DFT results

When the (0001) surface of Pd3S2 [R32] (10.3 Å film) is calculated with optB88-vdW, the work function Φ is 5.54 eV.